| compound | case | method | remark | 0/-1 transition energy above the valence-band top of single-layer WS2 [eV] |
|---|---|---|---|---|
| interstitial H atom close to the interface of amorphous HfO2 with single-layer WS2 | monolayer WS2, 0.4 Å from interface 1, O CN = 1 at q = +1, Hf CN = 1 at q = -1 | r2SCAN+rVV10 | one site in one model; a metastable level in HSE06; its depth differs with its charge; the same calculation in HSE06 missed its lab check | 0.19 |